Calculated properties

PBEsol ΔSCF on r2SCAN+rVV10 geometries run on clean RuAl(110) surface, surface Ru atom (bonded to H, 6 Al and 4 Ru, and to Si of the adsorbate; 0.1 Å above the adsorbate-free surface's top heavy atom) beside reacted SiH2I2 (split into SiH (on Ru), H (on Ru), I (on Ru) and I (on Al and Ru)), θ = 1.00 nm⁻² (remark: its lab check passed, but had no case like this; other products may be lower) finished: core-level Ru 3d5/2 binding-energy shift (relative to the substrate's own line) = 0.34 eV